DFT results

| Crystal | Case | Functional | Remark | Result |
|---|---|---|---|---|
| InP | point defect P_{In}, +2 charge state, T_d symmetry | HSE06 at r2SCAN's lattice | further local modes may be missing | mean distance from P to 4 P neighbours (for the defect's P, 64-site cell, one k-point) 2.264 Å |
| the reaction CoCp(CO)2(g) + 16/7 Al(CH3)3(g) → CoAl(s) + 9/7 Al(CH3)2Cp(g) + 2 CO(g) + 20/7 CH4(g) | - | ωB97M(2) with measured sublimation enthalpies and rev-vdW-DF2's formation energy of the solid | the same calculation in ωB97M-V missed its lab check | reaction enthalpy at 298 K 0.46 eV |
| (0001)-oriented wurtzite Al0.75Sc0.25N between short-circuited silicon-terminated CoSi2(111) electrodes | 8 cation planes thick, ordered alloy with zigzag chains of the rarer cation, fluorite-type CoSi2 strained to fit the film, abrupt single-domain model | PBEsol on r2SCAN+rVV10 geometries | the same calculation in HSE06 missed its lab check; an electrode reconstructed | electron barrier (interface that the polarization points away from) 1.16 eV; electron barrier (interface that the polarization points toward) 1.58 eV; hole barrier (interface that the polarization points away from) 2.44 eV; hole barrier (interface that the polarization points toward) 2.02 eV |
| Ir(111)-(2×2)-O (θ = 1/4, fcc sites) | Cl atom (in Cl2P; bonded to P, and to Ir of the surface) of reacted PCl3 (split into Cl2P (on Ir and O) and Cl (on Ir)), coverage = 0.98/nm2 | r2SCAN+rVV10 | other products may be lower | bond length Cl-P 2.18 Å; bond length Cl-Ir (to the surface) 2.45 Å; height above the adsorbate-free surface's top heavy atom 1.2 Å |
| reaction of Nb(O)(OH)2(ONb(O)(OH)2) with HCl in water to yield Nb(O)Cl(OH)2 and Nb(O)(OH)3 | 1 M undissociated species in pure water, implicit solvent only | ωB97M-V/SMD//B3LYP-D4 | checked against only a few measurements | Gibbs energy of reaction at 25 °C -17.2 kJ/mol; electronic energy of reaction -12.2 kJ/mol |
| gas-phase reaction SiF(NMe2)3 → Si(NMe2)3 + F | - | CCSD(T)//PBE0-D3(BJ) | - | bond dissociation enthalpy at 298 K 681.4 kJ/mol |
| MgO | point defect Nb_{Mg} | HSE06 | less sure for a partly filled d or f shell; the host's gap may be too narrow | transition level above valence band (+3/+2) 2.64 eV; transition level below conduction band (+3/+2) 3.90 eV; transition level above valence band (+2/+1) 3.62 eV; transition level below conduction band (+2/+1) 2.92 eV; transition level above valence band (+1/0) 4.64 eV; transition level below conduction band (+1/0) 1.90 eV |
| near-interface N dangling bond back-bonded to two Si for Si3N4 on polar Al0.25Ga0.75N faces | 5.5 Å into the amorphous Si3N4 from interface 1, the metal face, (0001), of Al0.25Ga0.75N against Si3N4, total charge 0, reaction: N• + H2 → N-H + H | HSE06 | one path at one site in one model; an end point may not be fully relaxed; not checked against measurements | energy of the initial state relative to the neutral dangling bond alone and H2 in the gas 1.11 eV; reaction energy from separated reactants to separated products -0.23 eV |
| O-covered Ru(0001) at a coverage of 23.8 O atoms/nm², starting from the clean surface | removal of one surface atom as RuO4(g), in-plane supercell area: 0.76 nm2 | r2SCAN+rVV10 | not checked against measurements; a rebuilt layer, which a real surface needn't reach; an upper bound; r2SCAN+rVV10's magnetism here may be an artefact | removal energy (at the easiest site found, with any ligands taken from the surface) 2.66 eV |
| H-covered Si(100)-(2×1) at 1 ML (one H per dimer atom) | reaction Si-H* + Hf(MeCp)2Me(OMe) → Si-Hf(MeCp)2(OMe)* + CH4 (ligand exchange on a hydrogen-ended surface), 1.18 nm² simulation cell | ωB97M-V//r2SCAN+rVV10 | not checked against measurements; includes a rearrangement after desorption | desorption energy of the gaseous product -0.37 eV |
| one yttrium atom on free-standing graphene with a single carbon vacancy whose 3 rim atoms are replaced by nitrogen | - | HSE06+rVV10 on r2SCAN+rVV10 geometries | not checked against measurements; the highest hop lies on one face, not in the crossing; leaving the opening costs more | barrier to pass through the sheet from where it lands 3.46 eV |
| the aqueous cleavage of the Si-N bond of Si(CH2SiH3)(OH)2-NHSiH3 (a cluster model of SiCN) by water (helped by H3PO4) | 3 further explicit waters, etchant at 1 mol/L, associative path | LC-ωPBE-D3(BJ)/SMD//B3LYP-D4 | this method missed its lab check; the change with temperature is unreliable; ωB97M-V's Si-N barriers are far below those from measured etch rates | log10 of the Eyring rate per bond in s⁻¹ (80 °C, 1 mol/L of etchant) 4.8; log10 of the Eyring rate per bond in s⁻¹ (160 °C, 1 mol/L of etchant) 4.3 |
| CH3/t-MoSi2(112) (Si-terminated) | - | rev-vdW-DF2 | - | zero-point energy change on adsorption 0.16 eV; net Bader charge on the adsorbate -0.63 e; work function change on adsorption (one adsorbate per 1.24 nm²) -0.14 eV; highest harmonic wavenumber of the adsorbate 3025 cm-1 |
| amorphous In-Ga oxide (In:Ga = 3:1) | In atom (bonded to 6 O; 3.86 Å from the defect) at interstitial H (charge +1; as a hydroxyl; nearest metals In at 2.6 Å, In at 2.6 Å, Ga at 2.8 Å, In at 2.8 Å and In at 3.2 Å) | LAK on r2SCAN geometries | such values missed their lab check, which had only other elements; a learned potential made the glass; includes a lasting rearrangement of the glass; the sign means little, as η is near 1 | quadrupole coupling C_Q of ¹¹⁵In -113 MHz |
| the gas-phase reaction RuCp2 + Si(OH)4 → Ru(OSi(OH)3)Cp + CpH | second reactant: a molecular model of a silanol, in a model with no Si-H; surface modeled: silica | PW6B95-D3(BJ)//ωB97X-D3(BJ) | not checked against measurements; the saddle lies below the separated products | activation enthalpy at 298 K (from separated reactants, singlet path) 188.8 kJ/mol |
| gaseous RhCp(C4H6)⁺ | doublet, cation of: (butadiene)(cyclopentadienyl)rhodium | ωB97X-D3(BJ) | - | zero-point energy 4.756 eV |